Simulation summary

r2SCAN meta-GGA predicts that an O atom (bonded to 2 In, 1 Ga and 1 Zn; 2.82 Å from the defect) at interstitial H (charge -1; as a hydroxyl; nearest metals In at 2.6 Å, In at 2.6 Å, Ga at 2.7 Å, Ga at 2.8 Å and In at 2.8 Å) in amorphous InGaZnO4 of low density (5.24 g/cm³) (remark: such values missed their lab check; a learned potential made the glass; metals trap two of the electrons, and in HSE06 such forms are almost never as stable as charge +1) has a ¹⁷O C_Q of -1.91 MHz and a quadrupole asymmetry parameter η of 0.16.